## TiSi(210) slab with one Mo atom substituted at the Ti site 0.4 Å below its Si/Ti-terminated surface, lattice constants b < c < a
rev-vdW-DF2 results
Mo height above the topmost atoms of the clean surface: -0.61 Å
off-site relaxation distance of molybdenum: 0.19 Å
shortest d(Mo–Si): 2.41 Å
shortest d(Mo–Ti): 2.76 Å
net Bader charge of Mo: 0.05 e
maximal displacement magnitude among host atoms: 0.09 Å